Relaxed structures from a DFT study of these cases:
- a regular As-As bond with added 2 F near the interface of Al2O3 on As-terminated In0.5Ga0.5As(001)
- a regular As-As bond near the interface of Al2O3 on As-terminated In0.5Ga0.5As(001)

They can include metastable forms and reference structures, such as a clean host or a free molecule. Learned potentials proposed many of the starting structures, and made any amorphous part.

A periodic cell (Al58As56F2Ga24H4In24O81, charge -2), relaxed in r2SCAN:
249
Lattice="11.849 0 0 0 11.7451 0 -0.5169 -0.4714 31.2563" pbc="T T T"
As 4.274 4.632 0.134
As 8.423 7.718 0.234
As 8.237 1.838 0.305
H 5.399 5.641 0.292
As 1.049 0.734 0.417
As 10.779 4.765 0.425
As 0.821 6.402 0.526
As 3.682 9.322 0.55
As 11.048 10.809 0.609
In 6.121 8.577 1.243
In 6.031 2.746 1.547
Ga 9.042 5.905 1.739
Ga 2.87 11.288 1.745
Ga 8.903 0.001 1.76
In 11.766 2.781 1.786
In -0.003 8.554 1.806
Ga 2.821 5.648 1.903
As 4.292 1.267 2.978
As 7.522 10.079 3.033
As 7.528 4.33 3.083
As 4.386 7.206 3.085
As 1.605 4.082 3.33
As 10.235 1.352 3.354
As 10.247 7.25 3.412
As 1.554 9.996 3.378
In 5.923 11.567 4.498
In 5.863 5.688 4.602
Ga 3.035 2.664 4.671
Ga 8.802 2.853 4.658
In 0.01 5.675 4.717
Ga 3.042 8.568 4.68
Ga 8.808 8.717 4.693
In -0.035 11.547 4.755
As 7.441 1.312 6.08
As 4.332 4.188 6.138
As 7.437 7.189 6.113
As 4.351 10.137 6.1
As 1.617 1.268 6.161
As 10.187 4.26 6.167
As 1.618 7.151 6.159
As 10.172 10.119 6.202
In 5.89 2.735 7.629
In -0.035 2.755 7.573
Ga 2.931 5.653 7.581
Ga 8.806 5.749 7.589
In -0.04 8.61 7.602
In 5.881 8.653 7.612
Ga 2.957 11.54 7.607
Ga 8.804 11.616 7.583
As 10.184 1.311 9.043
As 4.261 7.149 9.042
As 4.277 1.28 9.108
As 1.537 4.236 9.061
As 7.453 4.268 9.074
As 10.166 7.185 9.089
As 1.552 10.098 9.072
As 7.461 10.148 9.079
Ga 2.885 2.769 10.525
Ga 8.832 2.793 10.496
In -0.116 5.661 10.527
Ga 2.886 8.582 10.514
In -0.074 11.581 10.512
In 5.811 5.699 10.555
Ga 8.807 8.684 10.55
In 5.878 11.577 10.594
As 1.47 1.362 11.982
As 7.469 1.39 12.006
As 4.219 4.217 12.045
As 10.166 4.183 12.035
As 1.465 7.138 11.975
As 7.401 7.199 11.991
As 4.275 10.029 11.97
As 10.178 10.157 12.023
Ga 2.876 -0.183 13.28
Ga 8.735 5.677 13.394
Ga 8.849 -0.035 13.47
In 5.878 2.814 13.547
Ga 2.749 5.639 13.467
In -0.104 8.619 13.464
In -0.099 2.763 13.599
In 5.834 8.614 13.571
As 4.205 1.227 14.771
As 10.036 7.135 14.839
As 1.486 10.226 14.773
As 4.071 7.105 14.899
As 7.485 10.255 14.864
As 7.384 4.398 15.049
As 10.172 1.335 15.149
As 1.443 4.234 15.132
Ga 2.909 8.852 16.233
In 5.691 -0.226 16.344
Ga 8.837 8.761 16.297
Ga 2.836 2.491 16.401
Ga 8.741 2.92 16.507
In 11.562 5.781 16.47
In 5.566 5.715 16.55
In -0.039 11.489 16.569
As 0.801 7.976 17.479
As 6.634 7.967 17.503
As 4.573 3.557 17.731
H 8.441 0.31 17.815
As 2.151 0.532 17.753
As 7.323 1.343 17.782
As 4.704 9.586 17.826
As 10.681 9.462 17.902
As 9.966 4.558 18.212
H 1.129 7.694 18.932
Al 2.988 3.992 19.404
O 1.394 4.743 19.707
O -0.059 2.066 19.799
Al -0.184 3.846 19.842
O 6.835 5.887 19.803
O 9.668 -0.261 19.925
Al 6.918 7.848 19.912
Al 1.469 1.114 19.991
Al 8.578 5.636 19.998
Al 7.387 1.765 20.219
O 6.942 9.63 20.217
O 4.513 0.335 20.362
O 9.018 2.429 20.402
O 8.75 7.43 20.391
Al 10.366 1.197 20.471
O 2.708 2.484 20.454
O 3.779 5.217 20.518
Al 8.339 10.681 20.623
O 6.002 2.767 20.747
Al 5.641 10.838 20.713
Al 4.392 1.946 20.813
Al 5.434 5.753 20.855
O 7.125 0.179 21.009
Al 2.103 5.912 21.012
O 5.449 7.525 21.089
O 0.91 -0.024 21.201
O 2.627 7.592 21.412
O 11.144 3.97 21.55
O 8.667 4.882 21.615
O 0.362 6.483 21.556
Al 9.798 8.152 21.664
O 11.447 8.919 21.84
Al 4.16 8.325 22.045
O 9.017 9.745 21.975
Al 9.35 3.208 22.06
O 4.732 10.045 22.08
O 10.395 1.377 22.218
Al 0.495 10.482 22.31
O 6.156 5.114 22.37
Al 1.056 7.948 22.357
O 4.278 2.704 22.496
Al 6.124 3.312 22.495
O 1.954 4.867 22.484
Al 0.129 5.097 22.619
O 7.751 2.491 22.678
Al 2.675 3.36 22.921
Al 7.814 5.834 22.903
O 9.202 7.108 23.005
O 1.814 9.533 23.003
Al 11.33 2.143 23.433
O 1.197 2.555 23.381
Al 9.526 10.434 23.487
O 5.804 0.774 23.744
O 11.21 10.844 23.731
Al 4.71 11.006 23.654
O 10.058 3.315 23.772
O 4.044 7.767 23.752
Al 7.436 1.368 24.007
O 8.353 -0.157 24.056
O 1.202 7.412 24.053
O 3.46 0.579 24.154
O 6.969 7.097 24.213
O 5.999 3.196 24.31
O 11.44 5.341 24.29
O 8.155 4.916 24.415
Al 4.577 1.989 24.494
O 5.994 10.041 24.497
Al 2.495 8.653 24.553
O 3.173 3.379 24.677
Al 8.686 7.513 24.685
O 8.914 9.264 24.724
Al 5.307 7.198 24.862
O 3.639 10.025 24.888
O -0.137 1.478 25.029
Al 9.879 4.634 25.041
Al 7.566 10.352 25.13
Al 6.592 4.599 25.211
Al -0.263 -0.212 25.342
Al 1.422 2.458 25.265
O 5.043 5.486 25.348
Al 0.753 6.236 25.319
Al 2.904 -0.224 25.692
O 7.797 1.621 25.786
Al 3.501 4.685 25.866
O 2.405 5.996 25.945
O 9.602 6.621 25.874
O 1.216 10.819 25.904
Al 5.143 9.844 26.136
O 0.811 3.761 26.206
O 2.353 1.369 26.317
O 4.848 2.086 26.315
O 2.137 8.516 26.309
O 10.16 0.04 26.392
O 9.793 3.501 26.433
O 5.255 8.08 26.382
Al 9.446 1.721 26.548
O 6.964 10.136 26.725
Al 6.499 2.322 26.816
O 6.862 4.043 26.814
O 0.204 6.832 26.878
O 4.315 11.27 26.86
O 11.029 9.276 27.111
Al 10.38 7.567 27.301
Al 0.974 9.566 27.27
O 3.108 3.864 27.439
Al 2.049 7.076 27.502
Al 3.41 2.065 27.598
Al 1.115 3.717 27.927
Al 10.441 10.793 27.885
O 8.696 8.273 28.004
Al 5.257 7.697 28.194
O 9.314 1.892 28.314
Al 9.703 3.674 28.267
O 3.762 6.656 28.294
O 6.575 6.465 28.406
Al 7.593 9.774 28.353
O 0.244 11.157 28.375
O 6.798 1.995 28.481
Al 6.765 4.733 28.522
O 4.385 9.308 28.54
O 1.702 2.122 28.663
O 11.361 4.07 28.69
O 8.549 4.929 28.662
O 1.609 5.409 28.697
O 1.582 8.534 28.654
O 8.907 10.978 28.706
Al 4.647 11.286 28.653
O 5.09 4.126 28.776
Al 3.511 4.994 28.91
O 10.399 6.731 28.908
O 4.372 1.413 28.972
Al 8.437 6.77 29.049
O 6.434 11.199 28.99
Al 7.818 0.679 29.186
F 6.546 8.683 29.219
O 2.8 11.148 29.182
Al 1.359 0.465 29.278
Al -0.11 5.69 29.391
Al 2.897 9.369 29.505
Al 5.558 2.608 29.661
F 6.86 3.808 30.224
H 10.265 9.989 30.426

A periodic cell (Al58As56F2Ga24H4In24O81, charge -2), relaxed in r2SCAN:
249
Lattice="11.849 0 0 0 11.7451 0 -0.5169 -0.4714 31.2563" pbc="T T T"
As 1.109 0.74 0.43
As 10.632 4.666 0.4
As 0.701 6.275 0.439
As 7.023 6.349 0.433
As 8.64 1.594 0.467
As 3.633 9.275 0.582
As 11.266 10.663 0.588
H 5.985 5.497 1.146
Ga 2.858 5.368 1.536
In 5.913 8.406 1.609
In 11.68 2.714 1.787
In 0.138 8.41 1.788
Ga 2.88 11.235 1.777
In 6.552 2.219 1.886
Ga 8.878 5.646 1.863
Ga 9.239 11.523 1.862
As 4.349 1.165 3.01
As 7.597 9.975 3.042
As 4.226 6.963 3.144
As 1.617 4.016 3.236
As 10.185 7.179 3.299
As 7.608 4.087 3.383
As 1.567 9.906 3.424
As 10.35 1.229 3.515
In 5.93 11.413 4.537
Ga 3.023 2.611 4.641
In -0.018 5.579 4.609
In 5.834 5.553 4.64
Ga 2.981 8.399 4.724
Ga 8.809 8.58 4.715
Ga 8.885 2.649 4.88
In 0.026 11.405 4.888
As 7.436 7.065 6.139
As 4.348 9.979 6.121
As 7.437 1.124 6.184
As 1.681 1.185 6.205
As 4.305 4.077 6.186
As 10.266 4.183 6.23
As 1.533 7.016 6.188
As 10.165 9.979 6.256
In 0.021 2.662 7.621
Ga 2.898 5.551 7.604
Ga 8.824 5.646 7.617
In 5.895 8.536 7.644
Ga 3.002 11.441 7.636
In 5.882 2.621 7.661
In -0.056 8.491 7.664
Ga 8.811 11.462 7.662
As 10.196 1.22 9.067
As 1.551 4.145 9.135
As 7.453 4.17 9.095
As 4.243 7.055 9.063
As 1.56 10.008 9.094
As 7.454 10.024 9.15
As 4.29 1.179 9.171
As 10.151 7.083 9.157
Ga 8.84 2.707 10.516
Ga 2.889 8.502 10.543
In -0.062 11.497 10.533
Ga 2.901 2.68 10.576
In -0.115 5.572 10.578
In 5.81 5.613 10.565
Ga 8.805 8.585 10.613
In 5.889 11.482 10.65
As 1.47 1.279 12.02
As 7.476 1.319 12.043
As 1.463 7.071 12.019
As 7.38 7.117 12.034
As 4.268 9.947 12.022
As 4.224 4.15 12.084
As 10.157 4.1 12.079
As 10.184 10.087 12.058
Ga 2.872 11.492 13.321
Ga 8.732 5.615 13.421
Ga 8.863 -0.095 13.498
Ga 2.753 5.577 13.499
In -0.097 8.566 13.506
In -0.094 2.686 13.628
In 5.883 2.751 13.571
In 5.83 8.54 13.62
As 4.195 1.181 14.802
As 1.479 10.182 14.832
As 10.033 7.078 14.869
As 7.488 10.206 14.892
As 4.062 7.035 14.955
As 7.369 4.354 15.075
As 10.177 1.279 15.192
As 1.44 4.172 15.162
Ga 8.847 8.719 16.319
Ga 2.898 8.793 16.268
Ga 2.821 2.442 16.429
In 5.693 11.484 16.36
Ga 8.734 2.888 16.499
In 11.566 5.726 16.491
In 5.571 5.659 16.607
In -0.043 11.445 16.637
As 0.8 7.915 17.513
As 6.619 7.945 17.5
H 8.428 0.311 17.796
As 2.139 0.528 17.829
As 7.32 1.345 17.786
As 4.556 3.478 17.796
As 4.689 9.564 17.843
As 10.687 9.401 17.947
As 9.941 4.539 18.245
H 1.128 7.627 18.965
Al 2.96 3.998 19.418
O 9.596 -0.218 19.741
O 1.357 4.71 19.7
Al -0.214 3.79 19.842
O 6.842 5.945 19.819
O -0.05 2.003 19.936
Al 6.888 7.902 19.9
Al 8.593 5.767 19.989
Al 1.522 1.097 20.089
Al 7.418 1.797 20.215
O 6.909 9.681 20.165
O 4.518 0.429 20.294
O 8.732 7.55 20.391
Al 10.36 1.096 20.502
O 9.084 2.38 20.523
O 3.769 5.242 20.5
Al 8.303 10.728 20.52
O 2.691 2.545 20.61
Al 5.605 10.89 20.632
Al 4.461 2.049 20.725
O 6.071 2.866 20.697
Al 5.425 5.811 20.854
O 7.103 0.219 20.974
Al 2.077 5.924 20.981
O 5.41 7.582 21.052
O 1.06 -0.057 21.3
O 2.59 7.603 21.36
O 0.332 6.469 21.508
O 11.084 3.927 21.552
O 8.683 5.024 21.619
Al 9.778 8.32 21.671
O 11.47 8.959 21.84
O 9.063 9.948 21.906
Al 9.263 3.379 22.019
Al 4.103 8.382 21.987
O 4.684 10.105 21.992
O 10.435 0.804 22.277
Al 1.027 7.92 22.344
O 1.928 4.846 22.432
O 6.168 5.201 22.38
Al 0.55 10.472 22.398
O 4.362 2.756 22.45
Al 6.12 3.404 22.464
Al 0.119 5.079 22.561
O 7.727 2.611 22.662
Al 2.669 3.295 22.726
Al 7.839 5.962 22.943
O 9.2 7.247 22.981
O 1.843 9.461 23.023
Al 11.346 1.927 23.312
O 1.169 2.535 23.25
Al 9.625 10.935 23.273
Al 4.72 11.064 23.561
O 10.031 3.071 23.656
O 4.054 7.774 23.683
O 5.814 0.834 23.785
O 11.311 10.797 23.851
O 1.218 7.292 24
O 8.398 0.166 24.078
O 3.466 0.607 24.057
Al 7.361 1.619 24.111
O 11.343 5.256 24.219
O 7.005 7.16 24.177
O 6.064 3.224 24.313
O 8.231 4.918 24.4
O 6.046 10.096 24.352
Al 4.565 2.031 24.478
Al 2.516 8.597 24.526
O 8.93 9.556 24.526
O 3.171 3.413 24.562
Al 8.69 7.828 24.6
Al 5.326 7.227 24.775
O 3.668 10.05 24.796
Al 9.899 4.364 24.887
O -0.077 1.483 24.967
Al 7.596 10.576 24.985
Al 1.423 2.527 25.138
Al 6.649 4.636 25.214
Al 0.803 6.038 25.24
O 5.098 5.523 25.301
Al -0.233 -0.177 25.424
Al 2.916 -0.206 25.605
Al 3.549 4.69 25.806
O 2.485 6.028 25.852
O 9.441 7.051 25.916
O 7.694 1.731 25.951
Al 5.199 9.928 25.972
O 1.265 10.892 25.982
O 2.39 1.435 26.138
O 0.864 3.899 26.089
O 4.847 2.182 26.306
O 5.232 8.167 26.271
O 2.152 8.565 26.272
O 9.774 3.512 26.425
O 10.221 0.179 26.49
O 6.958 10.357 26.598
Al 9.347 1.756 26.681
O 0.24 6.848 26.68
O 4.296 11.237 26.814
O 6.815 4.183 26.873
Al 6.423 2.446 27.034
Al 10.569 7.64 27.091
O 11.059 9.364 27.113
Al 1.036 9.647 27.312
O 3.167 3.926 27.422
Al 2.045 7.087 27.397
Al 3.309 2.111 27.485
Al 1.073 3.799 27.88
Al 5.135 7.716 28.023
Al 10.444 10.854 27.957
O 3.73 6.668 28.202
Al 9.609 3.842 28.307
O 8.43 8.673 28.306
Al 7.571 10.159 28.258
O 1.582 2.088 28.421
O 9.142 2.109 28.405
O 6.591 6.81 28.423
O 0.264 11.151 28.442
Al 6.705 5.06 28.474
O 1.52 5.571 28.509
Al 4.614 -0.404 28.596
O 11.299 4.206 28.6
O 1.665 8.548 28.618
O 10.398 6.9 28.695
O 4.611 9.287 28.686
O 8.893 11.293 28.659
O 4.252 1.423 28.817
O 6.627 2.228 28.759
O 8.458 5.116 28.754
O 6.396 -0.435 29.002
O 5.168 4.4 28.995
Al 3.419 5.05 28.976
Al 8.537 7.066 29.044
O 2.834 11.096 29.151
Al 1.403 0.491 29.279
Al 7.788 0.934 29.333
Al -0.137 5.832 29.292
Al 2.988 9.328 29.54
Al 5.051 2.764 29.76
H 10.217 10.033 30.439
F 8.606 7.343 30.705
As 2.812 3.542 30.841
F 5.866 2.86 31.246

A periodic cell (Al58As56F2Ga24H4In24O81, charge -2), relaxed in r2SCAN:
249
Lattice="11.849 0 0 0 11.7451 0 -0.5169 -0.4714 31.2563" pbc="T T T"
As 0.956 0.813 0.406
As 8.106 1.908 0.361
As 10.543 4.804 0.373
As 6.875 6.613 0.434
As 0.653 6.37 0.473
As 3.449 9.374 0.64
As 10.981 10.844 0.574
H 5.866 5.719 1.14
In 5.717 2.896 1.42
Ga 8.798 0.037 1.747
Ga 2.733 5.524 1.72
In 5.711 8.569 1.679
In 11.81 8.57 1.74
In 11.589 2.845 1.753
Ga 8.723 5.787 1.805
Ga 2.696 11.354 1.809
As 4.156 1.301 2.986
As 7.405 10.124 3.048
As 7.339 4.161 3.177
As 4.082 7.093 3.225
As 1.448 4.113 3.294
As 10.038 7.296 3.254
As 10.125 1.349 3.361
As 1.391 9.999 3.424
In 5.758 11.588 4.502
In 5.722 5.631 4.626
In 11.648 5.703 4.61
Ga 2.855 2.672 4.653
Ga 8.634 2.747 4.717
Ga 8.668 8.707 4.676
Ga 2.798 8.52 4.761
In 11.656 11.535 4.789
As 10.04 4.256 6.131
As 7.302 7.173 6.105
As 4.2 10.106 6.094
As 7.289 1.242 6.152
As 1.476 1.263 6.173
As 4.162 4.163 6.162
As 1.372 7.105 6.197
As 10.018 10.093 6.224
In 5.743 2.725 7.647
In 11.677 2.774 7.559
Ga 2.764 5.633 7.587
Ga 8.678 5.734 7.58
In 5.751 8.643 7.605
In 11.643 8.604 7.649
Ga 2.831 11.531 7.607
Ga 8.665 11.568 7.631
As 10.068 1.303 9.043
As 4.126 7.135 9.034
As 4.153 1.256 9.132
As 1.405 4.214 9.091
As 7.332 4.255 9.08
As 10.023 7.159 9.125
As 1.432 10.087 9.083
As 7.33 10.106 9.12
In 11.67 -0.159 10.515
Ga 2.775 2.755 10.541
Ga 8.726 2.785 10.498
In 5.698 5.701 10.548
Ga 2.778 8.576 10.522
In 11.623 5.659 10.55
Ga 8.687 8.659 10.586
In 5.767 11.566 10.617
As 1.379 1.342 12.004
As 7.378 1.378 12.02
As 1.369 7.134 12
As 7.288 7.18 12.023
As 4.174 10.009 11.996
As 10.088 10.145 12.035
As 4.125 4.21 12.053
As 10.069 4.166 12.054
Ga 2.792 -0.193 13.305
Ga 8.653 5.672 13.405
Ga 8.774 -0.042 13.477
In 5.799 2.816 13.549
Ga 2.675 5.639 13.478
In -0.182 8.631 13.492
In -0.173 2.756 13.609
In 5.746 8.612 13.602
As 4.141 1.221 14.785
As 1.42 10.225 14.821
As 3.999 7.087 14.936
As 9.968 7.121 14.859
As 7.417 10.256 14.885
As 1.386 4.221 15.142
As 7.318 4.392 15.063
As 10.121 1.317 15.165
Ga 2.852 8.841 16.267
Ga 8.784 8.761 16.305
In 5.637 -0.212 16.372
Ga 2.788 2.498 16.412
Ga 8.692 2.911 16.486
In 11.521 5.769 16.473
In 5.523 5.708 16.577
In -0.086 11.492 16.626
As 0.752 7.956 17.501
As 6.582 7.972 17.505
As 4.567 3.506 17.745
H 8.416 0.32 17.771
As 2.121 0.564 17.798
As 7.31 1.359 17.802
As 10.638 9.443 17.925
As 4.658 9.592 17.852
As 9.978 4.517 18.243
H 1.066 7.654 18.954
Al 3.021 3.976 19.425
O 9.631 -0.212 19.74
O 1.419 4.693 19.715
Al -0.154 3.776 19.84
O 6.891 5.933 19.809
Al 6.936 7.886 19.9
O 0.013 1.988 19.964
Al 8.642 5.745 19.983
Al 1.586 1.079 20.093
Al 7.471 1.785 20.24
O 6.957 9.664 20.175
O 4.562 0.394 20.321
O 8.79 7.527 20.379
Al 10.417 1.083 20.51
O 9.146 2.366 20.526
O 3.834 5.213 20.514
Al 8.358 10.707 20.524
O 2.765 2.521 20.612
O 6.104 2.844 20.715
Al 5.661 10.867 20.667
Al 4.511 2.006 20.775
Al 5.487 5.791 20.86
O 7.158 0.2 20.991
Al 2.149 5.898 21.001
O 5.478 7.561 21.075
O 1.163 -0.096 21.3
O 2.671 7.566 21.404
O 11.14 3.93 21.545
O 0.41 6.448 21.533
O 8.731 5.003 21.613
Al 9.858 8.28 21.657
O -0.293 8.924 21.859
O 9.146 9.907 21.885
Al 9.339 3.37 22.015
Al 4.181 8.349 22.032
O 4.75 10.076 22.03
O 10.524 0.766 22.279
O 1.996 4.815 22.449
O 6.229 5.184 22.388
Al 1.108 7.88 22.393
Al 0.655 10.435 22.4
O 4.418 2.718 22.494
Al 6.181 3.392 22.485
O 7.791 2.59 22.636
Al 0.189 5.052 22.571
Al 2.73 3.273 22.767
Al 7.904 5.936 22.95
O 9.271 7.211 22.969
O 1.933 9.421 23.059
Al 11.422 1.882 23.335
O 1.244 2.489 23.273
Al 9.727 10.872 23.256
O 10.109 3.038 23.648
Al 4.791 11.024 23.604
O 4.15 7.743 23.733
O 5.886 0.803 23.774
O 11.41 10.76 23.846
O 8.464 0.081 24.007
Al 7.466 1.547 24.043
O 1.308 7.248 24.05
O 3.538 0.573 24.117
O 11.436 5.217 24.23
O 7.099 7.12 24.223
O 6.141 3.206 24.331
O 8.316 4.883 24.394
O 6.123 10.052 24.377
Al 4.638 2.004 24.47
O 9.034 9.499 24.531
O 3.233 3.373 24.596
Al 8.808 7.769 24.61
Al 2.608 8.559 24.566
Al 5.42 7.194 24.837
Al 9.985 4.342 24.884
O 3.759 10.019 24.856
O 0.006 1.436 24.993
Al 7.691 10.517 24.971
Al 1.518 2.472 25.178
Al 6.754 4.614 25.253
Al 0.909 5.957 25.28
Al -0.133 -0.237 25.425
O 5.194 5.483 25.352
Al 3.013 -0.234 25.677
O 7.856 1.694 25.833
Al 3.654 4.627 25.859
O 2.591 5.965 25.894
O 9.621 6.968 25.876
Al 5.301 9.894 26.019
O 1.361 10.832 25.992
O 0.931 3.863 26.092
O 2.457 1.391 26.24
O 4.9 2.143 26.293
O 5.347 8.133 26.341
O 2.256 8.502 26.309
O 9.895 3.463 26.404
O 10.305 0.104 26.476
Al 9.473 1.712 26.648
O 7.067 10.357 26.596
Al 6.54 2.371 26.846
O 0.373 6.745 26.755
O 6.946 4.096 26.89
O 4.4 11.195 26.888
Al 10.693 7.573 27.1
O 11.171 9.301 27.101
Al 1.14 9.585 27.326
O 3.177 3.853 27.45
Al 2.163 7.023 27.441
Al 3.432 2.062 27.584
Al 1.178 3.751 27.879
Al 10.549 10.786 27.937
Al 5.233 7.627 28.097
O 3.826 6.574 28.237
O 8.506 8.561 28.192
Al 7.663 10.054 28.244
Al 9.728 3.801 28.26
O 9.303 2.045 28.386
O 0.358 11.097 28.443
O 6.773 1.873 28.455
O 1.692 2.079 28.545
O 6.658 6.668 28.494
O -0.442 4.161 28.609
Al 6.84 4.894 28.611
O 8.64 5.142 28.594
O 1.657 5.448 28.647
O 1.748 8.486 28.644
O 10.529 6.9 28.723
O 8.999 11.186 28.666
Al 4.728 11.296 28.678
O 4.656 9.186 28.767
O 4.398 1.406 28.942
O 5.184 4.193 28.856
Al 3.553 4.949 29.012
Al 8.629 6.982 28.984
O 6.499 11.115 29.078
O 2.912 11.079 29.184
Al 1.459 0.451 29.312
Al 7.94 0.815 29.274
Al -0.051 5.787 29.311
Al 3.038 9.301 29.58
Al 5.614 2.612 29.663
F 7.107 3.725 30.041
H 10.192 10.007 30.393
F 8.659 7.306 30.644
As 3.139 3.598 31.204
